HfNbO6Sr2 (P4/mmm); TPSS (remark: doubtful: it includes the strain energy of another functional's geometry); enthalpy of formation: -3.14 eV per atom